crystal  symmetry  method  result
Ti12NiGa3  Pmmm  r2SCAN meta-GGA  electrons per atom (filled shells, Ga 4p) 2.8; band centre from the Fermi level (filled shells, Ga 4p) -2.51 eV
CaMg6Zr  P-6m2  r2SCAN meta-GGA  states at the Fermi level 0.71 per eV per atom
DyLuCu2O2Se2  P4mm  r2SCAN meta-GGA  distance to the next valence band 0.00 eV
Yb2MgSi2  P4/mbm  r2SCAN meta-GGA  permittivity at 633 nm (ε1) 5.4; permittivity at 633 nm (ε2) 12
Ca2PdZn3Al4  P-4m2  r2SCAN meta-GGA  field gradient Vzz (Ca) 0.76 ×10²¹ V/m²; field gradient's asymmetry (Ca) 0.60; quadrupole coupling size (Ca) 0.755 MHz; highest NQR line (Ca) 0.156 MHz; field gradient Vzz (Pd) -1.88 ×10²¹ V/m²; field gradient's asymmetry (Pd) 0.00
ordered Cs1.5Rb0.5TeO4  P-3m1  r2SCAN meta-GGA  electron density of states mass 0.60 m_e; effective density of conduction states at 300 K 1.2e+19 per cm³; distance to the next conduction band 0.83 eV; hole mass 17 m_e; hole density of states mass 21 m_e; effective density of valence states at 300 K 2.5e+21 per cm³
KCoCrF6  P-1  r2SCAN+U  electron density of states mass 7.8 m_e; effective density of conduction states at 300 K 5.4e+20 per cm³; distance to the next conduction band of its spin 0.46 eV; distance to the conduction bottom of the other spin 0.00 eV; hole mass 25 m_e; hole density of states mass 18 m_e
Y3Pd4In2  C2/m  r2SCAN meta-GGA  shear modulus 28.7 GPa; Young's modulus 77.7 GPa; Poisson ratio 0.35; density 7.90 g/cm³; hydrostatic bulk modulus 83.9 GPa; universal anisotropy index 0.69
Sc4Co3Zn  P4/mmm  r2SCAN meta-GGA  states at the Fermi level 0.56 per eV per atom
TiCrRh6  P4/mmm  r2SCAN meta-GGA  net moment 0.00 μB per atom
Y5Ru3Ga2  I2_13  r2SCAN meta-GGA  quadrupole coupling size (Ga) 39.0 MHz; highest NQR line (Ga) 19.5 MHz
Li6UTi2N6  P-31m  r2SCAN meta-GGA  field gradient Vzz (Li) -0.10 ×10²¹ V/m²; field gradient's asymmetry (Li) 0.88; quadrupole coupling size (Li) 0.093 MHz; highest NQR line (Li) 0.052 MHz; field gradient Vzz (Ti) 0.37 ×10²¹ V/m²; field gradient's asymmetry (Ti) 0.00
KMnHfS3  Cmcm  HSE06 hybrid DFT  computed gap of one spin 2.07 eV
La2PS  R-3m  r2SCAN+rVV10  mean interband ε2 from 800 to 2500 nm 0.50
EuB2O4  Pbcn  r2SCAN meta-GGA  electrons per atom (filled shells, O 2p) 4.2; band centre from the valence band top (filled shells, O 2p) -7.28 eV
CsHgCdF6  C2/m  HSE06 hybrid DFT  computed least direct gap 1.92 eV; computed band gap with spin-orbit coupling 1.89 eV